{"compound": "NaAgMnH6", "space_group": "F-43m", "method": "PBEsol", "max. atomic spin moment ms [Bohr magnetons]": 2.875, "magneto-crystalline anisotropy energy per atom (positive values indicate an easy axis) [meV atom⁻¹]": 0.000, "Ku [MJ/m³]": 0.000, "M_orb for the most magnetic atomic species [Bohr magnetons]": 0.000}